First-principles data

α-cristobalite SiO2(101) with 4.9 single silanols per nm², C atom (bonded to 3 H and C; one of 4 alike) of intact adsorbed Ti(OEt)4, coverage 0.61 per nm²
functional: r²SCAN on r²SCAN+rVV10 geometries
Q_Bader of C (ground state): 0.09 e
final-state Bader charge of C, including the core-hole charge: -1.09 e
core-hole-induced increase in the adsorbate's Bader electron count (overestimates CT): 0.05
peak-to-peak variation of the initial-state carbon 1s shift among like atoms: 0.09 eV

amorphous HfO2 with 6.7 OH per nm², C atom (bonded to H and 2 C; one of 5 alike) of intact adsorbed benzaldehyde, coverage 0.84 per nm²
functional: r²SCAN on r²SCAN+rVV10 geometries
remark: one small patch, and a learned potential made the glass; less sure, as electrons probably drifted into a level that the hole pulls down
final-state Bader charge of C, including the core-hole charge: -1.25 e
core-hole-induced increase in the adsorbate's Bader electron count (overestimates CT): 0.15

4H-silicon carbide, N at an interstitial site (N_i), 4H, q = -1
functional: r2SCAN
Bader charge on a single C atom at 3.3 Å from the defect centre: -2.73 e
Bader charge on a single Si atom at 3.3 Å from the defect centre: 2.72 e
Bader charge on a single Si atom at 3.6 Å from the defect centre: 2.77 e
avg. Bader charge (2 C sites, 3.8 Å from defect center): -2.76 e

bare Mo(110), C atom (bonded to H, 2 C and Hf; C-C 1.41 to 1.42 Å, C-Hf 2.53 Å; one of 5 alike) of intact adsorbed HfCp2Me2, coverage 0.89 per nm²
functional: r²SCAN on r²SCAN+rVV10 geometries
remark: partly dissociated, with a bond stretched by over 18%; at best metastable, as a reacted form is lower
Q_Bader of C (ground state): -0.12 e
final-state Bader charge of C, including the core-hole charge: -1.28 e
core-hole-induced increase in the adsorbate's Bader electron count (overestimates CT): 0.82
peak-to-peak variation of the initial-state carbon 1s shift among like atoms: 0.16 eV